Simulation summary

We ran a collision-limit estimate on ωB97M-V//PBE0-D3(BJ) on the gas-phase reaction Ru(Me-amd)3 → Ru(Me-amd)2 + Me-amd (Me-amd: N,N'-dimethylacetamidinato) (remark: not checked against measurements) and found that its maximum possible log10 k∞ at 200 °C, k∞ in s⁻¹ is -7.9, its maximum possible log10 k∞ at 300 °C, k∞ in s⁻¹ is -2.7 and its maximum possible log10 k∞ at 400 °C, k∞ in s⁻¹ is 0.9.
When the gas-phase reaction Hf(iPr)(OMe)3 → Hf(OMe)3 + iPr is calculated with a collision-limit estimate on ωB97M(2)//PBE0-D3(BJ) (remark: not checked against measurements), the maximum possible log10 k∞ at 200 °C, k∞ in s⁻¹ is -11.3, the maximum possible log10 k∞ at 300 °C, k∞ in s⁻¹ is -5.8 and the maximum possible log10 k∞ at 400 °C, k∞ in s⁻¹ is -1.9.
We ran a collision-limit estimate on r2SCAN-D4//PBE0-D3(BJ) on the gas-phase reaction LaCp2(SiH3) → LaCp2 + SiH3 (remark: not checked against measurements) and found that its maximum possible log10 k∞ at 200 °C, k∞ in s⁻¹ is -7.4, its maximum possible log10 k∞ at 300 °C, k∞ in s⁻¹ is -2.9 and its maximum possible log10 k∞ at 400 °C, k∞ in s⁻¹ is 0.2.
We ran a collision-limit estimate on PBE0-D3(BJ) on the gas-phase reaction Hf(SiMe3)(OMe)3 → Hf(OMe)3 + SiMe3 (remark: not checked against measurements) and found that its maximum possible log10 k∞ at 200 °C, k∞ in s⁻¹ is -8.7, its maximum possible log10 k∞ at 300 °C, k∞ in s⁻¹ is -3.8 and its maximum possible log10 k∞ at 400 °C, k∞ in s⁻¹ is -0.3.
When the gas-phase reaction [ZnMeCl]2 → 2 ZnMeCl is calculated with a collision-limit estimate on ωB97M(2)//PBE0-D3(BJ) (remark: not checked against measurements), the maximum possible log10 k∞ at 200 °C, k∞ in s⁻¹ is 9.5, the maximum possible log10 k∞ at 300 °C, k∞ in s⁻¹ is 10.8 and the maximum possible log10 k∞ at 400 °C, k∞ in s⁻¹ is 11.6.
When the gas-phase reaction NiCl2(py) → NiCl2 + pyridine (py: pyridine) is calculated with a collision-limit estimate on CCSD(T)//PBE0-D3(BJ) (remark: not checked against measurements; the program warned about an electronic state), the maximum possible log10 k∞ at 200 °C, k∞ in s⁻¹ is 1.8, the maximum possible log10 k∞ at 300 °C, k∞ in s⁻¹ is 4.5 and the maximum possible log10 k∞ at 400 °C, k∞ in s⁻¹ is 6.4.
We ran a collision-limit estimate on r2SCAN-D4//PBE0-D3(BJ) on the gas-phase reaction Al(SiH3)3 → Al(SiH3)2 + SiH3 (remark: not checked against measurements) and found that its maximum possible log10 k∞ at 200 °C, k∞ in s⁻¹ is -10.5, its maximum possible log10 k∞ at 300 °C, k∞ in s⁻¹ is -5.4 and its maximum possible log10 k∞ at 400 °C, k∞ in s⁻¹ is -1.9.
When the gas-phase reaction Ti(NHMe)(OMe)3 → Ti(OMe)3 + NHMe is calculated with a collision-limit estimate on PBE0-D3(BJ) (remark: not checked against measurements), the maximum possible log10 k∞ at 200 °C, k∞ in s⁻¹ is -13.7, the maximum possible log10 k∞ at 300 °C, k∞ in s⁻¹ is -7.9 and the maximum possible log10 k∞ at 400 °C, k∞ in s⁻¹ is -3.9.